## Ca3TaAs3O (Pnma)
r2SCAN shifted to the HSE06 gap results
long-wavelength index of refraction: 2.78
high-frequency dielectric constant: 7.73
refractive index at 589 nm: 3.48
optical birefringence (λ → ∞): 0.402
birefringence (λ = 589 nm): 0.900
direct absorption edge (α = 1 μm⁻¹): 2.03 eV

## Rb2AgRhCl6 (Fm-3m)
r2SCAN+rVV10 results
formation energy from the elements: -1.48 eV per atom

## hexagonal LaPdAu4 (P-6m2)
DFT (r2SCAN) results
gold 5d occupation number per atom: 9.7
Au 5d-band center vs. EF (occupied states): -4.84 eV

## cubic ScNbRuRh (F-43m)
DFT (r2SCAN) results
scandium 3d density of states at the Fermi energy per eV per scandium atom: 0.32
niobium 4d density of states at the Fermi energy per eV per niobium atom: 1.06
ruthenium 4d density of states at the Fermi energy per eV per ruthenium atom: 0.57
rhodium 4d density of states at the Fermi energy per eV per rhodium atom: 0.93

## orthorhombic Sc5Pt2 (Ibam)
DFT (r2SCAN) results
(ρλ)_max (worst transport axis): 32.2 ×10⁻¹⁶ Ω m²

## monoclinic SrTi4O8 (C2/m)
r2SCAN+U results
C46: -1.7 GPa

## orthorhombic Sr3Zn4Si4 (Immm)
DFT (r2SCAN) results
mean Bader atomic volume of strontium: 19.0 Å^3
mean Bader atomic volume of zinc: 18.9 Å^3
mean Bader atomic volume of silicon: 25.9 Å^3

## monoclinic V2Cr8Fe (C2/m)
DFT (r2SCAN) results
vanadium 3d density of states at the Fermi energy per eV per vanadium atom: 0.54
chromium 3d density of states at the Fermi energy per eV per chromium atom: 0.29
iron 3d density of states at the Fermi energy per eV per iron atom: 0.80

## tetragonal CrFe3Rh4 (P4/mmm)
DFT (r2SCAN) results
chromium 3d occupation number per atom: 4.9
Cr 3d-band center vs. EF (occupied states): -2.00 eV
iron 3d occupation number per atom: 6.4
Fe 3d-band center vs. EF (occupied states): -4.00 eV
rhodium 4d occupation number per atom: 8.4
Rh 4d-band center vs. EF (occupied states): -3.14 eV

## hexagonal Mg3Zr4 (P6_3/m)
DFT (r2SCAN) results
width of the photon-energy range with hyperbolic dispersion: 0.00 eV
absorptive part ε2 of the interband dielectric function averaged from 800 to 2500 nm: 48

## monoclinic MgGeS3 (P2_1/c)
r2SCAN+rVV10 results
mean Bader atomic volume of magnesium: 6.4 Å^3
mean Bader atomic volume of germanium: 12.7 Å^3
mean Bader atomic volume of sulfur: 32.8 Å^3

## monoclinic Rb3LaNp2Te6 (C2/m)
r2SCAN+rVV10 results
electron effective mass for density of states calculations: 0.93 mₑ
effective density of states in the conduction band at 300 K: 2.3e+19 cm^-3
separation between the lowest conduction band and the next one of the same spin: 0.04 eV
energy of the opposite-spin conduction band minimum above the CBM: 0.28 eV
effective mass of holes: 0.92 mₑ
mdh*: 0.57 mₑ

## monoclinic Ag5Br2F3 (C2/m)
r2SCAN shifted to the HSE06 gap results
calculated absorption onset relative to the band gap: 0.62 eV
direct absorption edge (α = 10 μm⁻¹): 3.76 eV
direct contribution to the absorption coefficient at 589 nm: 1.0 per μm
ideal PCE at 0.5 μm absorber thickness (direct transitions only): 14.1 %

## hexagonal Hf4GaC2P (P-6m2)
DFT (r2SCAN) results
intraband plasma frequency: 4.03 eV
square root of the mean-square Fermi velocity: 5.58 ×10⁵ m/s
product of resistivity and mean free path: 17.4 ×10⁻¹⁶ Ω m²
minimum plasma frequency: 1.56 eV
max. plasma freq.: 4.81 eV
ρλ along the most favorable axis: 12.3 ×10⁻¹⁶ Ω m²

## tetragonal Hf3Ni4Bi2Sb2 (I-42m)
r2SCAN shifted to the HSE06 gap results
calculated absorption onset relative to the band gap: 0.81 eV
direct absorption edge (α = 10 μm⁻¹): 1.59 eV
direct contribution to the absorption coefficient at 589 nm: 49 per μm
ideal PCE at 0.5 μm absorber thickness (direct transitions only): 8.0 %

## hexagonal HfTiAl (P6_3/mmc)
DFT (r2SCAN) results
C11: 229 GPa
C12: 93.2 GPa
C13: 54.7 GPa
C33: 215 GPa
C44: 83.1 GPa

## orthorhombic ordered ScMg2.5Zn0.5 (Amm2)
DFT (r2SCAN) results
Re εr at 633 nm wavelength: -9.5
imaginary part of the dielectric constant at a wavelength of 633 nm: 18

## orthorhombic Pd2GeSb (Pmc2_1)
DFT (r2SCAN) results
average net Bader charge per Pd atom: -0.37 e
average net Bader charge per Ge atom: 0.30 e
average net Bader charge per Sb atom: 0.44 e

## orthorhombic TiCoNiRh (Pmmm)
DFT (r2SCAN) results
formation energy from the elements: -0.46 eV per atom

## Sr2Ag4AlSn3 (P-4m2)
DFT (r2SCAN) results
intraband plasma frequency: 5.08 eV
square root of the mean-square Fermi velocity: 7.66 ×10⁵ m/s
product of resistivity and mean free path: 14.9 ×10⁻¹⁶ Ω m²
minimum plasma frequency: 4.41 eV
max. plasma freq.: 5.39 eV
ρλ along the most favorable axis: 13.1 ×10⁻¹⁶ Ω m²

## orthorhombic MnCrVO4 (Imma)
r2SCAN+U shifted to the HSE06 gap results
direct absorption edge (α = 1 μm⁻¹): 2.93 eV
calculated absorption onset relative to the band gap: 0.30 eV
direct absorption edge (α = 10 μm⁻¹): 3.00 eV
direct contribution to the absorption coefficient at 589 nm: 0.00 per μm
ideal PCE at 0.5 μm absorber thickness (direct transitions only): 4.5 %

## monoclinic Ba4IrAuI2 (P2/m)
r2SCAN+rVV10 results
σ_abs/V for a small spherical nanoparticle in water at λ = 400–700 nm: 12 μm²/μm³
σ_abs/V for a small spherical nanoparticle in water at λ = 700–1350 nm: 12 μm²/μm³

## La2MgZn3 (P-3m1)
DFT (r2SCAN) results
L*: 84
a* (CIELAB colour): 0.00
color parameter b*: 4
metric chroma C*ab: 4

## Li2MgPt2Si2 (R-3m)
DFT (r2SCAN) results
L*: 81
a* (CIELAB colour): 4
color parameter b*: 7
metric chroma C*ab: 8